Calculated properties

According to BLYP, VZr2Ge6 (C222, #21) has a ΔH_f of -0.15 eV/atom.